Simulation summary

crystal & case & theory & remark & adsorption energy (negative if bound) [eV] \\
\hline
H$_2$S on the dehydroxylated, siloxane-bridged α-quartz SiO$_2$(0001) surface & coverage 0.70 per nm², intact & HSE06-D3//r²SCAN+rVV10 & not checked against measurements & -0.23 \\